{"formula": "H2 dissociation (H2* → 2 H*) on Rh(211) with 2.8 preadsorbed CH2CHCH2 per nm²", "case": "simulation cell of 1.07 nm² in the surface plane", "xc": "rev-vdW-DF2", "remark": "this method missed its lab check on clean surfaces' barriers; an adsorbed state may be short-lived; it may split as it lands; the barrier may be too high, as the path starts above the reactants' lowest state", "intrinsic activation energy of the surface step, from the adsorbed reactant [eV]": 0.29}
{"formula": "reaction Ir(MeCp)(chd)* → Ir(chd)* + (MeCp)* on Ir(111) precovered with 5.6 NH per nm²", "case": "1.61 nm² cell, chd: 1,3-cyclohexadiene", "xc": "r²SCAN+rVV10//rev-vdW-DF2", "remark": "the same calculation in rev-vdW-DF2 missed its lab check on clean surfaces' barriers; the layer has a lower arrangement that the search missed; the search may have missed a lower arrangement of the layer; DFT didn't follow the whole path", "intrinsic activation energy of the surface step, from the adsorbed reactant [eV]": 1.99, "transition-state energy referenced to the vapor-phase reactant [eV]": 0.78}
{"formula": "cleavage of chlorine from surface-bound CH3Cl, with CH3 and Cl both staying adsorbed, on NiAl(100) terminated by aluminum", "xc": "optB88-vdW//rev-vdW-DF2", "remark": "the same calculation in rev-vdW-DF2 missed its lab check", "intrinsic activation energy of the surface step, from the adsorbed reactant [eV]": 0.18, "transition-state energy referenced to the vapor-phase reactant [eV]": -0.33}
{"formula": "the reaction Ru(cyclo[CCHCHCHCHCH])(chd)* → Ru(chd)* + cyclo[CCHCHCHCHCH]* on Ru(0001) precovered with 7.5 CO per nm²", "case": "1.59 nm² cell, chd: 1,3-cyclohexadiene", "xc": "optB88-vdW//rev-vdW-DF2", "remark": "the same calculation in rev-vdW-DF2 missed its lab check on clean surfaces' barriers; an adsorbate's ring lies on the surface, and has nearly left its metal", "intrinsic activation energy of the surface step, from the adsorbed reactant [eV]": 0.63}
{"formula": "reaction AlH2(acac)* → AlH2* + acac* on Al/Cu-terminated θ-CuAl2(101)", "case": "acac: acetylacetonate", "xc": "r²SCAN+rVV10//rev-vdW-DF2", "remark": "the same calculation in rev-vdW-DF2 missed its lab check; DFT didn't follow the whole path", "intrinsic activation energy of the surface step, from the adsorbed reactant [eV]": 1.15, "transition-state energy referenced to the vapor-phase reactant [eV]": -0.72}
{"formula": "reaction Ru(chd)* → Ru* + chd* on Al/Ru-terminated RuAl(110)", "case": "chd: 1,3-cyclohexadiene", "xc": "RPBE//rev-vdW-DF2", "intrinsic activation energy of the surface step, from the adsorbed reactant [eV]": 1.22}
{"formula": "the reaction NH3* → NH2* + H* on Mo(321) precovered with 2.7 CH2CHCH2 per nm²", "case": "1.11 nm² cell", "xc": "RPBE//rev-vdW-DF2", "intrinsic activation energy of the surface step, from the adsorbed reactant [eV]": 0.83, "activation barrier for the back reaction starting from separately adsorbed products [eV]": 1.68, "difference in gas-referenced transition-state energy between the covered and clean surfaces (covered − clean) [eV]": 0.53}
{"formula": "reaction Mo(N(CH3)2)4* → Mo(N(CH3)2)3* + N(CH3)2* on Si-terminated tetragonal MoSi2(112) precovered with 3.6 N(CH3)2 per nm²", "case": "simulation cell of 1.65 nm² in the surface plane", "xc": "optB88-vdW//rev-vdW-DF2", "remark": "the same calculation in rev-vdW-DF2 missed its lab check on clean surfaces' barriers", "intrinsic activation energy of the surface step, from the adsorbed reactant [eV]": 1.50, "transition-state energy referenced to the vapor-phase reactant [eV]": 0.53}
{"formula": "surface reaction SiCl4* → SiCl3* + Cl* over NiSi(111) (Ni/Si termination) at an iPr-dad coverage of 0.6 per nm²", "case": "1.54 nm² cell, iPr-dad: 1,4-diisopropyl-1,4-diazabutadiene", "xc": "rev-vdW-DF2", "remark": "this method missed its lab check on clean surfaces' barriers; the saddle is mainly another motion than the bond's breaking", "intrinsic activation energy of the surface step, from the adsorbed reactant [eV]": 0.38, "transition-state energy referenced to the vapor-phase reactant [eV]": -0.12}